DFT results

orthorhombic ordered In0.25Al0.75Sb (Amm2, no. 38)
functional: HSE06@PBE
theoretical widest gap near the Fermi level: 1.441 eV
theoretical gap between filled and empty levels: 1.441 eV

orthorhombic Ca2Si (Pnma, no. 62), neutral Ca vacancy (3-fold site), 24-atom cell
functional: r2SCAN+D3(BJ)
remark: doubtful: the moment doesn't fit the electron count, so bands are partly filled on this k-mesh
theoretical widest gap near the Fermi level: 0.544 eV
theoretical gap between filled and empty levels: 0.000 eV
observed: undoped Ca2Si (Pnma): band gap = 0.9 eV (298 K, from conductivity slope or optical absorption edge, not stated which)

GeSi3 (P3m1), As substituting for Si (site 8 of 9), 1 in 36
functional: HSEsol
theoretical widest gap near the Fermi level: 0.433 eV
theoretical gap between filled and empty levels: 0.000 eV

tetragonal Cs2AgSbCl6 (I4/mmm, no. 139), Br replacing Cl, 1 in 18
functional: r2SCAN
theoretical widest gap near the Fermi level: 1.473 eV
theoretical gap between filled and empty levels: 1.473 eV

BiSbTe3, Pb substituting for Sb in a sheet, under +3% of biaxial strain in its plane, 25% Pb
functional: LDA
remark: doubtful: the moment doesn't fit the electron count, so bands are partly filled on this k-mesh
theoretical widest gap near the Fermi level: 0.438 eV
theoretical gap between filled and empty levels: 0.000 eV

trigonal ordered Ga0.75Al0.25Sb (P3m1, no. 156)
functional: r2SCAN
theoretical widest gap near the Fermi level: 0.427 eV
theoretical gap between filled and empty levels: 0.427 eV

PbAs2Se2Te2 (R-3m), neutral As-on-Pb antisite, 28-atom cell
functional: r2SCAN
theoretical widest gap near the Fermi level: 0.377 eV
theoretical gap between filled and empty levels: 0.000 eV

monoclinic ordered Sn0.5Si0.5O2 (P2, no. 3), Sb replacing Sn (site 2 of 2), 1 in 6
functional: HSE06@PBE
theoretical widest gap near the Fermi level: 1.957 eV
theoretical gap between filled and empty levels: 1.475 eV
net spin moment of the cell: 1 μB
largest spin moment on one atom: 0.176 μB